Computed values

Q: What does PBEsol+D3 give for trigonal GaGeO3 (No. 162) (remark: doubtful: it includes the strain energy of another functional's geometry)?
A: The energy of formation is -1.74 eV per atom.

Task: estimate the r2SCAN+rVV10 result for Se replacing S in monoclinic KN2O2SF5 (No. 11) (1 of 4 replaced) (remark: doubtful: it includes the strain energy of another functional's geometry).
Answer: substitution energy 0.80 eV